crystal & symmetry & case & method & remark & result & expt. \\
\hline
L12 PtNi₃ & - & - & r2SCAN & - & net magnetic moment 0.71 μB/atom & saturation moment per atom = 0.38 μB (Cu3Au type (L1_2), ordered, annealed, ordered; extrapolated to 0 K) \\
trigonal NbTaC & P3m1 & P3m1 site ordering, fraction of unlike pairs = 17% & r2SCAN & - & density 11.33 g/cm³; mean distance to the nearest neighbour 2.194 Å; lattice constant a 3.123 Å; lattice constant c 14.88 Å & - \\
trigonal GeSSe & P3m1 & - & PET-MAD-S 1.6+D3(BJ) (machine-learned potential) & without LO-TO splitting & highest zone-center phonon frequency 364 cm-1 & - \\
TiHf₃S₈ & - & sheet, strained -2% along both in-plane axes & PBE & - & ionization energy 5.94 eV & - \\
hexagonal CuAl & P6̄m2 & +2% axial strain in the [11̄00] direction & PBEsol & - & lattice constant a 2.795 Å; lattice constant c 4.029 Å; density 5.596 g/cm³; mean distance to the nearest neighbour 2.570 Å; shortest distance from Al to its first shell of neighbours 2.570 Å; longest distance from Al to its first shell of neighbours 2.795 Å & unstrained CuAl (body-centered orthorhombic): density = 5.13 g/cm³ \\
rhombohedral AgAuO₈Br₂ & R3m & P = 1.5 GPa & PBE+D3(BJ) & - & calculated smallest direct gap 0.263 eV & - \\
monoclinic InAl₃N₄ & Cm & - & mBJ & - & calculated smallest direct gap 3.218 eV & - \\
monoclinic Sn₂Si₄CGe₅ & Cm & - & r2SCAN & - & lattice constant a 20.52 Å; lattice constant b 3.881 Å; lattice constant c 6.845 Å; density 4.681 g/cm³; mean distance to the nearest neighbour 2.315 Å; β of the conventional cell 109.4 ° & - \\
orthorhombic Ga₄CoZr & Cmcm & - & PBE & - & formation energy -0.38 eV/atom & - \\
tetragonal Ti₂PbCaO₆ & P4/mmm & - & PET-OMat-S (machine-learned potential) & - & volume 12.1 Å³/atom & - \\
rhombohedral Hf₅C₂N₃ & R3̄m & - & PBE & - & volume 12.0 Å³/atom & - \\
monoclinic Ti₂ZrHfO₈ & Cm & -3% axial strain in the [010] direction & PBEsol & - & static dielectric constant 18.4 & - \\
tetragonal WCdCu₂O₄ & I4mm & - & MS2 & - & calculated band gap 0.61 eV & - \\
tetragonal CuAlTi₂ & P4mm & - & PBEsol & - & volume 14.8 Å³/atom & - \\
tetragonal CoMnMoSc & P4mm & - & LDA & - & net magnetic moment 0.20 μB/atom & - \\
Ti2SiGeO8 & Imm2 & -1% biaxial strain in the (001) plane & r2SCAN & - & lattice constant a 6.190 Å; lattice constant b 6.231 Å; lattice constant c 5.837 Å; density 4.786 g/cm³; mean distance to the nearest neighbour 1.830 Å; shortest distance from Ge to its first shell of neighbours 1.855 Å & - \\
rhombohedral ZrSi₃C₂Ge₂ & R3m & - & LDA & - & formation energy 0.09 eV/atom & - \\
tetragonal ZnSbBiSe & P4/nmm & P = 3 GPa & r2SCAN & - & volume 24.4 Å³/atom & - \\
tetragonal Sr₂BaGe₃O₉ & P4/mmm & biaxially strained by +3% in the (110) plane & r2SCAN & - & density of states within about 0.4 eV of the Fermi level 0.164 states/eV per atom; energy relative to the unstrained cell 23.97 meV/atom; mean in-plane stress, positive in tension 10.96 GPa & - \\
orthorhombic In₂Ni₃Ag₃Sb₂ & Pmm2 & - & PBEsol & - & volume 18.7 Å³/atom & - \\
alpha-quartz germanium(IV) oxide & - & - & HSE06 & - & calculated band gap 5.34 eV & band gap = 6.6 eV (hexagonal, quartz type) \\
anatase-type zirconium(IV) oxide & I4₁/amd & - & AM05 & - & calculated band gap 3.89 eV & ZrO2 (phase not stated): band gap = 5.7 eV (approximate) \\
HfNbSi2C4 & P3m1 & -0.75% uniaxial strain along [0001] & optB88-vdW & - & density of states within about 0.4 eV of the Fermi level 0.272 states/eV per atom; energy relative to the unstrained cell 0.572 meV/atom; uniaxial stress, positive in tension -1.867 GPa & - \\
monoclinic ZnHg₂SSe₂ & Cm & - & MACE-MPA-0 (machine-learned potential) & - & bulk modulus 47 GPa & - \\